Q: What does rev-vdW-DF2 give for the reaction NH3* + O* → NH2* + OH* on Rh(100) (remark: not checked against measurements)?
A: The ΔE<sub>rxn</sub> (species adsorbed separately) is -0.20 eV.

Q: What does rev-vdW-DF2 give for the elementary step cyclo[CCHCH<sub>2</sub>CHCCHCH<sub>2</sub>CH]* + O* -> cyclo[CCCH<sub>2</sub>CHCCHCH<sub>2</sub>CH]* + OH* on the Pt(111) surface (remark: not checked against measurements)?
A: The ΔE<sub>rxn</sub> (species adsorbed separately) is 0.23 eV.

Q: What does RPBE//rev-vdW-DF2 give for the splitting of surface-bound CH<sub>3</sub>CHCH<sub>2</sub> into surface-bound CH<sub>2</sub>CHCH<sub>2</sub> and H on the Al/Rh-terminated (110) face of RhAl already carrying 5.9 Al(CH<sub>3</sub>) adsorbates per square nanometer (A = 1.01 nm²) (remark: not checked against measurements; the surface itself rearranges; an adsorbed state may be short-lived)?
A: The ΔE<sub>rxn</sub> (species adsorbed separately) is 2.17 eV.

Task: estimate the rev-vdW-DF2 result for the reaction cyclo[CH(CH<sub>3</sub>)CH<sub>2</sub>N(CH<sub>3</sub>)<sub>2</sub>SiO]* → SiOCH(CH<sub>2</sub>N(CH<sub>3</sub>)<sub>2</sub>)(CH<sub>3</sub>)* on Ni(111) (remark: not checked against measurements).
Answer: ΔE<sub>rxn</sub> (species adsorbed separately) 0.23 eV

Task: estimate the optB88-vdW//rev-vdW-DF2 result for the reaction AlH(N(CH3)2)2* → AlH(N(CH3)2)* + N(CH3)2* on Al-terminated NiAl(100) (remark: this method puts whole depositions too far uphill).
Answer: ΔE<sub>rxn</sub> (species adsorbed separately) 0.14 eV

Q: What does r²SCAN+rVV10//rev-vdW-DF2 give for splitting of CH<sub>2</sub>C(O)CC(CH)O* into CH<sub>2</sub>C(O)CCO* and CH* on the (211) face of iridium with preadsorbed oxygen at 3.7 × 10¹⁴ cm⁻² (A = 1.09 nm²) (remark: not checked against measurements)?
A: The ΔE<sub>rxn</sub> (species adsorbed separately) is 0.14 eV.

Task: estimate the optB88-vdW//rev-vdW-DF2 result for the cleavage of SiH<sub>3</sub>Cl* into SiH<sub>3</sub>* and Cl* on the (100) face of Co/Si-terminated CoSi predosed with 3.2 Me-amd per square nanometre (1.56 nm² cell, Me-amd: N,N'-dimethylacetamidinate) (remark: not checked against measurements; the surface itself rearranges; the layer rearranges into a higher form than its reference, and a lower one may exist; it may split as it lands; the layer rearranges into a lower form than its reference; the layer has a lower arrangement that the search missed).
Answer: ΔE<sub>rxn</sub> (species adsorbed separately) -0.81 eV

Q: What does RPBE//r²SCAN+rVV10 give for the ligand transfer F* + TiCl4 → Cl* + TiFCl3, which hands Cl to the added Zn atom (originally bonded to 5 F) on ZnF<sub>2</sub>(110) surface with one added formula unit of ZnF<sub>2</sub> (cell area 1.65 nm²) (remark: not checked against measurements; the product has a lower form)?
A: The reaction energy from the most strongly bound state found to the separated products is -0.29 eV.